LiAcPb2Se4 (lithium actinium lead selenide) (I4/mmm) was studied in DFT (PBEsol), where its lowest optical phonon at the zone centre (negative if imaginary) equals -50.94 cm⁻¹.
Ag3P (trisilver phosphide) (Pmmn) was studied in MACE-MPA-0 (machine-learned potential), where its lowest optical phonon at the zone centre (negative if imaginary) equals -30.71 cm⁻¹.
the Zr-Rh compound ZrRh2 (Fd-3m) was studied in DFT (PBEsol), where its lowest optical phonon at the zone centre (negative if imaginary) equals -91.12 cm⁻¹.
AsN2Nb4P (P-6m2) was studied in MACE-MPA-0 (machine-learned potential), where its lowest optical phonon at the zone centre (negative if imaginary) equals 99.78 cm⁻¹.
Hg4MgSe4Te (I-4m2) (+3.6% isotropic strain within the (001) plane) was studied in PET-OMat-S (machine-learned potential), where its lowest optical phonon at the zone centre (negative if imaginary) equals 20.39 cm⁻¹.
the Ta-Nb compound TaNb5 (Cmmm) (at the lattice parameters of TaMo5) was studied in DFT (PBEsol), where its lowest optical phonon at the zone centre (negative if imaginary) equals 145.9 cm⁻¹.
Within r2SCAN meta-GGA, Mg2Zn2HfSnO8 (C2/m) is found to have a lowest optical phonon at the zone centre (negative if imaginary) of 84.40 cm⁻¹.
Within r2SCAN meta-GGA, As4Ga3In2Sb (R3m) (+2% (0001) biaxial strain, out-of-plane dimension fixed) is found to have a lowest optical phonon at the zone centre (negative if imaginary) of 32.24 cm⁻¹.
ScZn3InO6 (R3m) was studied in PET-MAD-S 1.6+D3(BJ) (machine-learned potential), where its lowest optical phonon at the zone centre (negative if imaginary) equals 59.84 cm⁻¹.
CdO2S2Sr2Zn (Cm) was studied in DFT (PBEsol), where its lowest optical phonon at the zone centre (negative if imaginary) equals 54.88 cm⁻¹, its mean electronic relative permittivity equals 4.804 and its long-wavelength refractive index (mean over directions) equals 2.192.
Within DFT (PBEsol), Na2TeO3 (disodium tellurite) (P321) is found to have a lowest optical phonon at the zone centre (negative if imaginary) of -49.05 cm⁻¹, a mean electronic relative permittivity of 3.181, a long-wavelength refractive index (mean over directions) of 1.784 and a birefringence (extraordinary less ordinary index) of -0.102.
Within r2SCAN+D3(BJ), Bi3AsS6 (R3m) is found to have a lowest optical phonon at the zone centre (negative if imaginary) of -81.36 cm⁻¹.